Crystal & Space group & System & measured & Theory & Result \\
\hline
ZrGeO4 & I-4m2, No. 119 & - & - & r2SCAN+rVV10 & electron effective mass 0.58 m0 \\
Ga3AlP3As & Cm, No. 8 & uniaxial [010] strain of +3% & - & GFN1-xTB (tight binding) & average volume per atom 23 Å³ per atom \\
Sn3S2Se4 & - & sheet & - & DFT-HSE06 & calculated energy band gap 1.6 eV \\
Fe2CoNi & P2/m & - & - & DFT-PBEsol & average volume per atom 11 Å³ per atom \\
W5SnSi9 & Fmm2 & - & - & DFT-PBE & average volume per atom 14 Å³ per atom \\
rhombohedral In2O3 & - & - & In2O3 (cubic, Ia-3): electron mass 0.3 m_e & DFT-PBE & electron effective mass 0.16 m0 \\
ferroelectric LiTaO3 & R3c, No. 161 & - & - & DFT-PBEsol & lowest optical-branch frequency at the BZ center (negative for an imaginary mode) 139.9 cm⁻¹ \\
CaSrTi2O6 & P4mm, No. 99 & under biaxial strain of -3% in the (001) plane & - & DFT-PBE & orientationally averaged effective hole mass (harmonic average) 1.488 m0; mean in-plane normal stress in the tension-positive convention -2.072 GPa \\